With r2SCAN+rVV10, we obtain for SnGeSe2 (P21/m) an energy relative to the P21/c order of 10.66 meV/atom.

With HSE, we obtain for orthorhombic Hf2IrPdSi2 (Pmn21, #31) (remark: doubtful: it includes the strain energy of another functional's geometry) an energy relative to the P21/c order of 11.54 meV/atom.